With DFT-PBEsol, we obtain for AuAsSSe (space group R3m) (at 3 GPa) a cell volume per atom of 22.2 Å^3/atom.